Calculated properties

Task: estimate the optB88-vdW result for the (11-20) surface of InAlAsSb (R3m) (8.6 Å film).
Answer: electron affinity 4.10 eV

Q: What does vdW-DF2 give for an atomically thin sheet of rhombohedral boron nitride (N = 3 layers) (remark: doubtful)?
A: The electron affinity is 1.56 eV.
Experimentally, BN (cubic, F-43m) has an electron affinity of -0.3 eV.

Q: What does WC give for the (1 1 0) surface of orthorhombic tridymite (silica) (C222<sub>1</sub>, orthorhombic) (t<sub>film</sub> = 4.4 Å)?
A: The electron affinity is 2.88 eV.
When SiO2 (amorphous) is measured, the electron affinity is 0.9 eV (298 K).

Task: estimate the PBE0@PBE result for the (10-10) surface of yttrium fluoride (P-3m1, trigonal) (t<sub>film</sub> = 17.0 Å).
Answer: electron affinity 0.97 eV

Task: estimate the GGA-PBEsol result for the (11-20) surface of Tl<sub>3</sub>Cl<sub>2</sub>I (P-6m2, hexagonal) (t<sub>film</sub> = 9.2 Å).
Answer: electron affinity 2.84 eV

Q: What does DFT-LDA give for an atomically thin sheet of BiSb<sub>3</sub>Te<sub>6</sub> (Cm, monoclinic) (thickness 1 layer)?
A: The electron affinity is 4.51 eV.

Q: What does r²SCAN give for the (0 1 0) surface of HfSn<sub>3</sub>O<sub>8</sub> (Cmmm, orthorhombic) (t<sub>film</sub> = 6.9 Å)?
A: The electron affinity is 5.85 eV.

Task: estimate the HSE06@PBE result for the (110) surface of chalcopyrite AgGaS2 (I-42d) (4.1 Å film).
Answer: electron affinity 3.63 eV

Task: estimate the PW91 result for the (11-20) surface of 3R-copper indium oxide (t<sub>film</sub> = 10.1 Å).
Answer: electron affinity 4.47 eV

Q: What does GGA-PBE give for the (1 0 0) surface of Si<sub>3</sub>CGe<sub>2</sub> (Imm2, orthorhombic) (t<sub>film</sub> = 9.0 Å)?
A: The electron affinity is 4.78 eV.

Task: estimate the r²SCAN result for the (11-20) surface of CdHgSeTe (P3m1, trigonal) (t<sub>film</sub> = 11.4 Å).
Answer: electron affinity 4.32 eV

Q: What does HSE give for the (1 1 0) surface of anatase titanium dioxide (t<sub>film</sub> = 6.7 Å)?
A: The electron affinity is 3.91 eV.
Experimentally, TiO2 (anatase, I41/amd) has an electron affinity of 3.9 eV.